HSE06 ΔSCF on r²SCAN+rVV10 geometries predicts that a surface O atom (bonded to 2 Hf, and to Si of the adsorbate; level with the adsorbate-free surface's top heavy atom) beside intact adsorbed SiH3(NiPr2) on bare monoclinic-phase HfO2 (-111) substrate (areal coverage of 0.76 per square nanometer) (remark: its lab check passed, but had no case like this; at best metastable, as a reacted form is lower) has an O 1s core-level binding energy (CLBE, from the surface's pre-adsorption vacuum level, aligned to one measured peak) of 535.17 eV and a ΔEB(O 1s) relative to the substrate line of -0.32 eV.
HSE06 ΔSCF on r²SCAN+rVV10 geometries predicts that an O atom (in C2H7O2Si; bonded to C and Si; accepting an H bond from O) of the adsorbed product of the step O-SiMe(OMe)2* + H2O → O-SiMe(OH)(OMe)* + MeOH (earlier: SiMe(OMe)3 binds at O-H and loses OMe as MeOH) on amorphous SiO2 with 4.1 OH per nm² (coverage 0.69 per nm²) (remark: its lab check passed, but had no case like this; one small patch, and a learned potential made the glass; the surface is metastable, as it has a lower form; the product may have lower forms) has an O 1s core-level binding energy (CLBE, from the surface's pre-adsorption vacuum level, aligned to one measured peak) of 538.22 eV and a ΔEB(O 1s) relative to the substrate line of 0.05 eV.